{"compound": "diamond cubic Si", "space_group": "Fd-3m", "system": "interstitial C, charge +1, spin 1/2, about C2v symmetry, nucleus: Si with 4 Si at 2.34 to 2.36 Å, 6.77 Å from the atom with the most spin, mean of 4 alike", "method": "DD-PBE0 on HSE06 geometries", "remark": "the isotropic part lacks core polarization", "isotropic ²⁹Si hyperfine coupling a [MHz]": -3.82, "axial ²⁹Si hyperfine coupling b (A∥ = a + 2b) [MHz]": -0.18}
{"compound": "4H-silicon carbide", "space_group": "P6_3mc, no. 186", "system": "complex formed by P incorporated on the C sublattice and interstitial H (P_{C}–H_{i}), 4H polytype, charge +1, spin 1/2, on the hexagonal site of C, about Cs symmetry, nucleus: Si with 4 C at 1.87 to 1.89 Å, 4.08 Å from the atom with the most spin, mean of 2 alike", "method": "HSE06", "remark": "this charge is never the stable one; the isotropic part lacks core polarization", "isotropic ²⁹Si hyperfine coupling a [MHz]": -15.5, "axial ²⁹Si hyperfine coupling b (A∥ = a + 2b) [MHz]": -1.66}